DFT results

the gas-phase reaction Ir(Me-amd)(cod) + NH3 → Ir(NH2)(cod) + HMe-amd, Me-amd: N,N'-dimethylacetamidinato, cod: 1,5-cyclooctadiene / r2SCAN-D4//PBE0-D3(BJ) (remark: not checked against measurements; a species has a lower, rearranged form) / reaction enthalpy at 298 K: 149.1 kJ/mol
gas-phase reaction V(OiPr)4 + NH3 → V(NH2)(OiPr)3 + iPrOH / ωB97M(2)//PBE0-D3(BJ) (remark: not checked against measurements) / reaction enthalpy at 298 K: 57.0 kJ/mol
gas-phase reaction CH3NCHC(CH2)OH → CH3NCHCCH + H2O / RPBE//PBE0-D3(BJ) (remark: not checked against measurements) / reaction enthalpy at 298 K: 141.8 kJ/mol
gas-phase reaction Ir(iPr-amd)(chd) + NH3 → Ir(NH2)(chd) + HiPr-amd, chd: 1,3-cyclohexadiene, iPr-amd: N,N'-diisopropylacetamidinato / ωB97M(2)//PBE0-D3(BJ) (remark: not checked against measurements) / reaction enthalpy at 298 K: 113.0 kJ/mol
gas-phase abstraction Ru(cymene)(tmm) + H → Ru(cyclo[C(CH(CH3)2)CHCHC(CH2)CHCH])(tmm) + H2, cymene: p-cymene, tmm: trimethylenemethane / r2SCAN-D4//ωB97X-D3(BJ) (remark: the same calculation in ωB97M-V missed its lab check on transition metals' reaction enthalpies) / reaction enthalpy at 298 K: -72.1 kJ/mol
gas-phase abstraction pathway from TiI₄ + SiH₃ to TiI₃ + SiH₃I / CCSD(T)//ωB97X-D3(BJ) (remark: the same calculation in ωB97M-V missed its lab check on transition metals' reaction enthalpies) / reaction enthalpy at 298 K: -60.5 kJ/mol
the gas-phase reaction SiMe(NMe2)3 + NH3 → Si(NH2)(NMe2)3 + CH4 / CCSD(T)//PBE0-D3(BJ) / reaction enthalpy at 298 K: -67.7 kJ/mol
the gas-phase reaction Zn(C2H5)(hfac) → Zn + CH3CH2OC(CF3)CHC(CF3)O, hfac: hexafluoroacetylacetonate / r2SCAN+rVV10//PBE0-D3(BJ) (remark: not checked against measurements) / reaction enthalpy at 298 K: 212.6 kJ/mol